| crystal | symmetry | functional | remark | energy of mixing from Sn3GeSi2N8 and Hf3GeSi2N8 in the Pm structure [meV/atom] |
|---|---|---|---|---|
| HfSn2GeSi2N8 | Pm | revPBE | doubtful: it includes the strain energy of another functional's geometry | 3.752 |